## GaSb, Si at the Sb position, tetrahedral Td center with net charge -1
HSE06 at r²SCAN's lattice results
Si–Ga separation averaged over 4 neighbours of the defect's silicon atom (64-site supercell, single-k-point sampling): 2.436 Å